Computed values

DFT (r2SCAN) predicts that the point defect V_Si^{0} (site 9 of 9) in ordered Ge0.5Si4.5C in P1 (24-atom supercell) has a maximum host-atom displacement Δr_max of 0.513 Å.

DFT (PBEsol) gives the point defect C_i^{0} in rock-salt CTa (32-atom supercell) a maximum host-atom displacement Δr_max of 0.341 Å.